Compound	Space group	Case	Functional	Remark	Result
dissociation of MoO(acac)* into Mo(acac)* and O* on Mo(110)	-	acac: acetylacetonate	RPBE//rev-vdW-DF2	this method puts whole depositions too far uphill	reaction energy with each species adsorbed separately 0.15 eV
Cl/GaAs(110) with 8.9 Cl atoms nm⁻² adsorbed on the originally clean surface	-	reaction 1/2 Cl2(g) → Cl(surface), in-plane supercell area: 1.35 nm2	RPBE//r2SCAN+rVV10	r2SCAN+rVV10 missed its lab check on metals; a rebuilt layer, which a real surface needn't reach	mean ΔE_rxn from zero up to this coverage -1.43 eV; incremental reaction energy, averaged from 5.9 per nm² up to this coverage -1.20 eV
smooth, clean P6322-Al5W(10-10) surface, Al-terminated	-	primitive surface unit cell	PBEsol + spin-orbit coupling + Boltzmann transport	the same calculation in r2SCAN missed its lab check on pure metals	degree of diffuse electron scattering, 1 - p (0 when purely specular) 0.447; (ρ_film − ρ0)·t/2 for a thick film with two identical surfaces, averaged over current directions 24.98 μΩ cm nm; (ρ_film − ρ0)·t/2 for a thick film with two identical surfaces, j ∥ [1-210] 11.60 μΩ cm nm; (ρ_film − ρ0)·t/2 for a thick film with two identical surfaces, j ∥ [0001] 38.43 μΩ cm nm; degree of diffuse electron scattering 1 - p without relaxation (0 when purely specular) 0.459; surface-scattering contribution to the resistivity–thickness product per surface, thick-film limit, for fully diffuse scattering (p = 0) 55.88 μΩ cm nm
InGaZnO4 (amorphous, quench rate = 3 K/ps)	-	In atom (bonded to 4 O and 1 H; to 5 O without the defect; 2.06 Å from the defect) at an O vacancy holding one H (charge +1; as H on metal; the missing O was bonded to 1 In, 1 Ga and 2 Zn; nearest metals Zn at 1.8 Å, In at 2.2 Å, Zn at 2.3 Å, Zn at 3.0 Å and Ga at 3.1 Å)	r²SCAN	not checked against measurements; a learned potential made the glass; without the cell's charged background, about 0.2 eV higher per unit of positive charge; with the core hole its sign may differ	initial-state chemical shift of the In 1s binding energy from its mean in the defect-free film 0.07 eV; initial-state ΔBE(In 1s) vs. the same atom without the defect 0.30 eV
the gas-phase reaction Al(nPr)Cl2 → AlCl2 + nPr	-	-	ωB97M-V//PBE0-D3(BJ)	not checked against measurements	enthalpy of bond dissociation at 298 K 339.9 kJ mol⁻¹; ΔG (298 K, 1 bar) 287 kJ mol⁻¹; ΔG (500 K, 1 bar) 249 kJ mol⁻¹; ΔG (700 K, 1 bar) 211 kJ mol⁻¹
clean Si-Co-Si trilayer-terminated CoSi2(111)	-	Si atom (in SiH2; bonded to 2 H, and to Co and 2 Si of the surface) of reacted SiH2I2 (split into SiH2 (on Co and Si) and 2 × I (on Co and Si)), areal coverage of 0.91 per square nanometer	r2SCAN on r2SCAN+rVV10 geometries	other products may be lower	Bader atomic charge q(Si) in the electronic ground state 1.46 e; final-state Bader charge of Si, including the core-hole charge 0.39 e; number of electrons gained by the adsorbate on core-hole formation from Bader analysis, which overestimates the charge transfer 1.43
gas-phase conversion of NbCl5 to Nb(OOH)Cl4 via protonolysis by H2O2 with release of HCl	-	-	CCSD(T)//ωB97X-D3(BJ)	the same calculation in ωB97M-V missed its lab check on activation energies; its basis overbinds saddles with such heavy atoms, so the barrier is probably too low	enthalpic barrier at 298 K from infinitely separated reactants along the singlet reaction path 17.0 kJ mol⁻¹
hafnon (HfSiO4)	-	substitutional P impurity at the Si site, charge -2, spin 1/2, about C1 symmetry, nucleus: O with 1 P at 1.68 Å and 2 Hf at 2.09 to 2.19 Å, 1.68 Å from the atom with the most spin	PBEsol on HSE06 geometries	this charge is never the stable one	¹⁷O hyperfine coupling (Axx + Ayy + Azz)/3 -47.0 MHz; axial component of the ¹⁷O hyperfine tensor, (A∥ − A_iso)/2 -15.0 MHz; nuclear quadrupole coupling constant of ¹⁷O -2.82 MHz; spin density integrated over the atom's Voronoi cell 0.103 electrons
BaGe3	P6_3/mmc	structure optimized with r2SCAN	GGA-PBEsol	-	ρλ along the a axis at constant λ 41.9 ×10⁻¹⁶ Ω m²; ρ₀λ product along c (constant mean free path approximation) 8.06 ×10⁻¹⁶ Ω m²; ρλ product (constant mean free path, from the direction-averaged conductivity) 17.5 ×10⁻¹⁶ Ω m²
diffusion of subsurface B toward the Al-terminated RuAl(100) surface	-	B_sub → B_ads at 1.4 atoms nm⁻², minimum-energy sites, subsurface site taken within the first 2.15 Å	r2SCAN+rVV10 on rescaled rev-vdW-DF2 geometries	not checked against measurements; metastable, as a structure with a displaced host atom lies lower	effective barrier for the overall process, ZPE not included 1.01 eV
the gas-phase ion-pair formation e⁻ + V(OH)4 → V(OH)3⁺ + OH⁻ + e⁻	-	-	PBE0-D3(BJ)//ωB97X-D3(BJ)	not checked against measurements	thermodynamic threshold energy at 0 K 9.84 eV
one Mn atom on free-standing graphene with a divacancy rebuilt as three pentagons and three heptagons	-	at the transition state for passing through	r2SCAN+rVV10	a lower path may be missing	atom-to-midplane distance of the sheet 0.10 Å; Bader charge of Mn 1.19 e; local magnetic moment on the Mn atom from Hirshfeld partitioning 2.33 Bohr magnetons; total magnetization 1 Bohr magnetons; shortest Mn-C distance 1.75 Å; E_def(sheet) 7.29 eV
AlCl/Rh(111) adsorption system	-	-	optB88-vdW//rev-vdW-DF2	the same calculation in rev-vdW-DF2 missed its lab check on binding energies	ΔG_ads (harmonic approximation, 200 °C, 10 Pa) -2.12 eV; ΔG_ads (harmonic approximation, 300 °C, 10 Pa) -1.88 eV; ΔG_ads (harmonic approximation, 400 °C, 10 Pa) -1.65 eV
TiAl3	I4/mmm	interstitial B (B(i)) diffusion, fastest diffusion direction, in the (001) plane, p(B2H6) = p(H2) = 1 bar, assuming a dilute solution and no compound formation	RPBE + harmonic transition-state theory on rescaled r2SCAN geometries and vibrations	not checked against measurements	log10 permeability in atoms/(m·s) at 100 °C -1.6
4H-SiC	-	Ag interstitial	HSE	a lower state may be missing; this method missed its lab check on levels	zero-phonon energy for electron capture at a centre of charge +2 2.76 eV; structural relaxation energy after a defect of charge +2 captures an electron 0.52 eV; mean phonon energy ħω for electron capture at q = +2 61 meV; lower bound on the HR factor for electron capture at charge +2 8.6; classical electron capture barrier ΔEb (initial charge +2) 2.40 eV; emission maximum assuming radiative electron capture by a center of charge +2 2.24 eV
free-standing (001) slab of tetragonal (P42/nmc) HfO2 with 6 cation layers	-	hkl in the 3.6 × 3.6 × 5.2 Å cell setting, 1 H2O/25 Å² adsorbed on each face	HSE06 on r2SCAN+rVV10 geometries	not checked against measurements; the film left that phase as it relaxed, and what it became depends on the search; sensitive to the arrangement of H	magnitude of the vacuum-level step across the film 0.00 eV
gaseous OsO2F2	-	name: difluorodioxoosmium	ωB97M-V without VV10//ωB97X-D3(BJ)	not checked against measurements	static electronic polarizability (αxx + αyy + αzz)/3 6.46 Å3
a 3-atom Ru cluster on monolayer MoS2	-	lowest form found, unreacted with the surface	r2SCAN+rVV10	this method missed its lab check	per-atom dissociation energy of the supported cluster into isolated adatoms 0.83 eV; excess energy per atom relative to the bulk metal 3.00 eV; binding energy per atom relative to free atoms (positive = bound) 3.67 eV
In-Ga-Zn oxide (amorphous, 4:1:1 metal atomic ratio)	-	O atom (bonded to 3 In at 2.05 to 2.16 Å), defect-free quenched configuration #2	LAK on r2SCAN geometries	such values missed their lab check; a learned potential made the glass; the sign means little, as η is near 1	¹⁷O quadrupolar coupling constant C_Q -4.02 MHz
bimolecular gas-phase abstraction step SiH3 + WCl5 → SiH3Cl + WCl4	-	-	r2SCAN-D4//ωB97X-D3(BJ)	the same calculation in ωB97M-V missed its lab check on transition metals' reaction enthalpies; strong spin-orbit coupling is left out	ΔH of reaction at 298 K -172.6 kJ mol⁻¹
gas-phase silylation reaction SiH3N(CH3)2 + SiH2Cl2 → SiH3SiHCl2 + HN(CH3)2	-	-	PBE0-D3(BJ)//ωB97X-D3(BJ)	not checked against measurements	enthalpic barrier at 298 K from infinitely separated reactants along the singlet reaction path 120.5 kJ mol⁻¹
neutral loss of NH2 on electron ionization of gaseous SnCl(NH2)2 (products: SnCl(NH2)⁺ + NH2 + 2 e⁻)	-	-	ωB97M-V//ωB97X-D3(BJ)	not checked against measurements	thermodynamic threshold energy at 0 K 10.21 eV
surface dissociation step AlH3* + * → AlH2* + H* on Al/Ir-terminated IrAl(110)	-	-	rev-vdW-DF2	this method missed its lab check	ETS − E(gas-phase reactant) -3.61 eV
gas-phase reaction SnH3(iPr) → SnH2 + C3H8	-	-	transition-state theory on PBE0-D3(BJ)	not checked against measurements	log10 of the high-pressure-limit unimolecular rate constant k∞ in s⁻¹ at 200 °C -9.5; log10 of the high-pressure-limit unimolecular rate constant k∞ in s⁻¹ at 300 °C -5.4; log10 of the high-pressure-limit unimolecular rate constant k∞ in s⁻¹ at 400 °C -2.6
BN	F-43m	fully relaxed (111)[11-2] shear deformation	r²SCAN	-	length of the most stretched B–N bond at 32.4% shear strain 1.736 Å
Mo(CO)6 on the clean bixbyite Y2O3(111) surface	-	intact molecule, surface coverage 0.52 nm^-2	ωB97M-V//r2SCAN+rVV10	not checked against measurements	adsorption energy (negative if bound) -1.95 eV
In-Ga-Zn oxide (amorphous, 1:4:1 metal atomic ratio)	-	O atom (bonded to 1 In, 1 Ga and 2 Zn; 3.78 Å from the defect) at an O vacancy holding two H (charge +2; as one H on metal and a hydroxyl; the missing O was bonded to 3 Ga; nearest metals Ga at 1.8 Å, Ga at 2.4 Å, Ga at 2.8 Å, Ga at 2.9 Å and Ga at 3.1 Å)	HSE06 on r2SCAN geometries	such values missed their lab check; a learned potential made the glass	¹⁷O quadrupolar coupling constant C_Q -3.12 MHz
CCHCHC* → CHCHC* + C* on the Al-terminated θ-CuAl2 (001) surface	-	-	rev-vdW-DF2	not checked against measurements	reaction energy with each species adsorbed separately 0.25 eV
CHCHCCHC adsorbed on Ni(111)	-	-	rev-vdW-DF2	-	nearest-neighbour C_ads–Ni_surf distance 1.83 Å; longest C-C bond length in the adsorbate 1.44 Å; longest carbon-hydrogen bond length in the adsorbate 1.11 Å
the gas-phase dissociation HfF4(AsH3) → HfF3(AsH3) + F	-	-	PBE0-D3(BJ)//ωB97X-D3(BJ)	not checked against measurements	D_0 6.79 eV
the gas-phase dissociative electron attachment e⁻ + TeCl2 → TeCl⁻ + Cl	-	-	r2SCAN-D4//ωB97X-D3(BJ)	not checked against measurements	thermodynamic threshold energy at 0 K 0.32 eV
neutral Ti atom interacting with a neutral Cs atom in vacuum	-	lowest-energy state found, with respect to the isolated atoms	scalar-relativistic PBE0	not checked against measurements	pair interaction energy at an interatomic distance of 2.2 Å 1.688 eV; pair interaction energy at an interatomic distance of 2.4 Å 0.637 eV; pair interaction energy at an interatomic distance of 2.6 Å 0.090 eV; pair interaction energy at an interatomic distance of 2.8 Å -0.243 eV